Simulation summary

crystal, case, method, remark, change in E_ads with respect to the pristine surface (positive = less strongly bound) [eV]
O2 adsorbed at Ru(10-15) with 2.4 nm⁻² of pre-adsorbed Me-amd, "1.69 nm² cell, Me-amd: N,N'-dimethylacetamidinate", r2SCAN+rVV10//rev-vdW-DF2, the same calculation in rev-vdW-DF2 missed its lab check on clean surfaces; an adsorbed state may be short-lived; it may split as it lands; the clean surface's cell may differ in width, 0.29
CH2OH on CH2CHCH2-precovered Ir(211) (1.8 CH2CHCH2/nm²), 1.09 nm² cell, rev-vdW-DF2, this method missed its lab check on clean surfaces; an adsorbed state may be short-lived, 0.17